According to PBEsol, nickel cluster (n = 2) on a monolayer WS$_2$ support (minimum-energy configuration found, non-reacted with the surface) (remark: the same calculation in r2SCAN+rVV10 missed its lab check) has a binding energy per atom relative to isolated adatoms (positive = bound) of 0.05 eV, a dissociation energy for loss of one atom as an isolated adatom of 0.10 eV, an energy per atom relative to the bulk metal of 1.61 eV and a per-atom atomization energy of the supported cluster, to free atoms and the bare surface of 3.85 eV.

At the r²SCAN+rVV10 level, Ni_5 on clean Ta-terminated θ-TaN(0001) (minimum-energy configuration found, non-reacted with the surface) (remark: this method missed its lab check; the program warned about an electronic state; the slab's magnetism may be an artefact) shows a binding energy per atom relative to isolated adatoms (positive = bound) of 0.10 eV, a dissociation energy for loss of one atom as an isolated adatom of 0.25 eV, an energy per atom relative to the bulk metal of -0.21 eV, a per-atom atomization energy of the supported cluster, to free atoms and the bare surface of 5.06 eV and a fragmentation energy into adsorbed clusters of 3 and 2 atoms of 0.32 eV.

At the RPBE level, Ag(111)-supported Cu6 cluster (minimum-energy configuration found, non-reacted with the surface) (remark: the same calculation in r2SCAN+rVV10 missed its lab check) shows a binding energy per atom relative to isolated adatoms (positive = bound) of 0.39 eV, a dissociation energy for loss of one atom as an isolated adatom of 0.54 eV, an energy per atom relative to the bulk metal of 0.70 eV, a per-atom atomization energy of the supported cluster, to free atoms and the bare surface of 2.33 eV, a fragmentation energy into adsorbed clusters of 4 and 2 atoms of 0.89 eV and a fragmentation energy into adsorbed clusters of 3 and 3 atoms of 0.99 eV.

At the rev-vdW-DF2 level, Cu_6 on 2D hexagonal BN (monolayer) (minimum-energy configuration found, non-reacted with the surface) (remark: the same calculation in r2SCAN+rVV10 missed its lab check) shows a binding energy per atom relative to isolated adatoms (positive = bound) of 1.67 eV, a dissociation energy for loss of one atom as an isolated adatom of 2.46 eV, an energy per atom relative to the bulk metal of 1.57 eV, a per-atom atomization energy of the supported cluster, to free atoms and the bare surface of 2.03 eV, a fragmentation energy into adsorbed clusters of 4 and 2 atoms of 1.98 eV and a fragmentation energy into adsorbed clusters of 3 and 3 atoms of 2.94 eV.